Simulation summary

Q: What does GGA-PBEsol give for In2Ga3P4Sb in Cm, No. 8?
A: The enthalpy of formation is -0.2 eV per atom.